First-principles data

Calculations on Ti2VMoSe8 (space group Cm) with rVV10 yield a heat of formation of -0.75 eV atom⁻¹. With HSE06 hybrid DFT, we obtain for Mg4La4BiP3O2 (space group Amm2, No. 38) a heat of formation of -1.55 eV atom⁻¹. Calculations on Sc4S4TeSe (space group C2/m, No. 12) with r2SCAN+D3(BJ) yield a heat of formation of -1.99 eV atom⁻¹. Calculations on NbRuCoIr (space group F-43m, No. 216) with PET-OMat-S (machine-learned potential) yield a heat of formation of 0.11 eV atom⁻¹. Calculations on LaCuAuGe2 (space group I-4m2, No. 119) with r2SCAN meta-GGA yield a heat of formation of -0.62 eV atom⁻¹. With HSE06 hybrid DFT, we obtain for CdAl4Sb4O (space group R3m) a heat of formation of -0.47 eV atom⁻¹. With DFT (PBEsol), we obtain for Nb3VO8F4 (space group Pmm2, No. 25) a heat of formation of -2.75 eV atom⁻¹. Calculations on Si4H8N2S2 (space group C2/c) with rVV10 yield a heat of formation of -0.20 eV atom⁻¹. With MACE-MPA-0 (machine-learned potential), we obtain for Fe5Ir (space group P4/mmm, No. 123) a heat of formation of -0.02 eV atom⁻¹. Calculations on Mg2CoO3 (space group Immm, No. 71) with r2SCAN meta-GGA (remark: not the ground state) yield a heat of formation of -2.39 eV atom⁻¹. With optB88-vdW, we obtain for CdSn4Se5 (space group I4/m, No. 87) (remark: doubtful: it includes the strain energy of another functional's geometry) a heat of formation of -0.46 eV atom⁻¹. With r2SCAN meta-GGA, we obtain for CuLi2InF6 (space group R3) a heat of formation of -2.59 eV atom⁻¹. With optPBE-vdW, we obtain for Fe14CoPb (space group Cmmm) (remark: doubtful: it includes the strain energy of another functional's geometry) a heat of formation of 0.17 eV atom⁻¹. With DFT (PBEsol), we obtain for BaPbCl4 (space group P4/mmm, No. 123) a heat of formation of -1.91 eV atom⁻¹. Calculations on AlBiS (space group Cmc2_1, No. 36) with vdW-DF2 (remark: doubtful: it includes the strain energy of another functional's geometry) yield a heat of formation of -0.78 eV atom⁻¹. Calculations on RhSnS (space group P2_1/c, No. 14) with SCAN yield a heat of formation of -0.64 eV atom⁻¹. With MACE-MPA-0 (machine-learned potential), we obtain for InScB2N4 (space group P3m1, No. 156) a heat of formation of -0.38 eV atom⁻¹. Calculations on PtPdAgGa (space group P4mm, No. 99) with DFT (PBEsol) yield a heat of formation of -0.43 eV atom⁻¹. With r2SCAN+D3(BJ), we obtain for La2CF2 (space group R-3m) a heat of formation of -2.52 eV atom⁻¹. Calculations on Sr2Ca2SbBiSe (space group I4mm, No. 107) with r2SCAN meta-GGA yield a heat of formation of -1.41 eV atom⁻¹. Calculations on gallium(III) telluride (Ga2Te3) (space group I4_1md, No. 109) with DFT (PBEsol) yield a heat of formation of -0.24 eV atom⁻¹. In the lab, Ga2Te3 (α, F-43m) shows a formation enthalpy of -239 kJ/mol. Calculations on B2PAs (space group I-42d, No. 122) with RPA@r2SCAN yield a heat of formation of -0.33 eV atom⁻¹. Calculations on ZrPdHg2 (space group P4/mmm, No. 123) with HSE06 hybrid DFT (remark: doubtful: it includes the strain energy of another functional's geometry) yield a heat of formation of -0.23 eV atom⁻¹. Calculations on PtIr3Ge2 (space group P-6m2, No. 187) with WC (remark: doubtful: it includes the strain energy of another functional's geometry) yield a heat of formation of -0.05 eV atom⁻¹.